DFT results

crystal  space group  theory  density of states within about 0.4 eV of the Fermi energy [states/eV per atom]
tetragonal CoIrGe4  P4/mmm  DFT (PBEsol)  0.438